| compound | system | method | remark | bulk-to-segregation-site energy difference for the solute, substitutional in bulk Al3Sc as reference (negative = exothermic segregation) [eV] |
|---|---|---|---|---|
| Co substituting for Sc at the Σ5 (210)[001] symmetric tilt grain boundary in L1_2-Al3Sc | solute on the roomiest Sc site, 1.12 nm² of boundary per solute atom | DFT-r2SCAN | not checked against measurements; the solute relaxes over 1 Å off that site | -0.56 |